compound	case	theory	remark	result
the reaction CCCHCHCHCO* → CHCHCHCC* + CO* on Ir(100)	-	harmonic transition-state theory on rev-vdW-DF2	this method missed its lab check on barriers	log10 k_fwd (s⁻¹) at 200 °C 9.7; log10 k_fwd (s⁻¹) at 300 °C 10.5; log10 k_fwd (s⁻¹) at 400 °C 11.1; base-10 logarithm of the per-site reverse rate constant in s⁻¹ at 300 °C and unit coverages 0.4
reaction Ru(hfac)2(CO)2* → Ru(hfac)(CO)2* + hfac* on Ru(0001) precovered with 15.7 Zn per nm²	1.59 nm² cell, hfac: hexafluoroacetylacetonate	harmonic transition-state theory on RPBE//rev-vdW-DF2	DFT didn't follow the whole path; may be too fast, as any rise to the separated fragments isn't counted; the reactant is unbound in this method, so this means little	log10 k_fwd (s⁻¹) at 200 °C -7.2; log10 k_fwd (s⁻¹) at 300 °C -3.6; log10 k_fwd (s⁻¹) at 400 °C -1.0
RhCl₃* + H* → RhCl₂* + HCl* on Rh(111) predosed to 11.9 H per nm²	1.01 nm² cell	harmonic transition-state theory on RPBE//rev-vdW-DF2	the barrier may be too high, as the path starts above the reactants' lowest state; the barrier may be too low, as DFT didn't follow the whole path; DFT didn't follow the whole path; may be too fast, as any rise to the separated fragments isn't counted	log10(k_f/s⁻¹) at 200 °C, per site at unit coverages -1.5; log10(k_f/s⁻¹) at 300 °C, per site at unit coverages 1.1; log10(k_f/s⁻¹) at 400 °C, per site at unit coverages 3.0
MoO₂Cl₂* → MoO₂Cl* + Cl* on Mo(321) already carrying 5.4 × 10¹⁴ Al adatoms/cm²	1.11 nm² cell	harmonic transition-state theory on rev-vdW-DF2	this method missed its lab check on clean surfaces' barriers; it may split as it lands; may be too fast, as any rise to the separated fragments isn't counted	log10 k_fwd (s⁻¹) at 200 °C 7.4; log10 k_fwd (s⁻¹) at 300 °C 8.4; log10 k_fwd (s⁻¹) at 400 °C 9.1
CH₃NH₂* → CH₃NH* + H*, Al/Cu-terminated θ-CuAl₂(101)	-	harmonic transition-state theory on optB88-vdW//rev-vdW-DF2	the same calculation in rev-vdW-DF2 missed its lab check on barriers	log10 k_fwd (s⁻¹) at 200 °C 4.5; log10 k_fwd (s⁻¹) at 300 °C 6.0; log10 k_fwd (s⁻¹) at 400 °C 7.0; base-10 logarithm of the per-site reverse rate constant in s⁻¹ at 300 °C and unit coverages 2.6; log10 of the reactive sticking probability at 300 °C -1.7